We ran r²SCAN on Al2Se2Te [I41md, No. 109] and found that its enthalpy of formation is -0.88 eV/atom. When Ca4SrBaP4 [C2/m, No. 12] is calculated with r²SCAN (remark: doubtful), the effective mass of electrons is 0.66 m0. We ran r²SCAN on the (010) surface of NbW3Mo6 [P21/m] (8.9 Å film) and found that its density of states within about 0.2 eV of the Fermi energy is 0.706 states/eV per atom. We ran HSE on neutral V_La (14-fold site) in La2O [P4/mmm, No. 123] (24-atom cell, La-rich) (remark: doubtful: it includes the strain energy of another functional's geometry) and found that its formation enthalpy is 1.76 eV.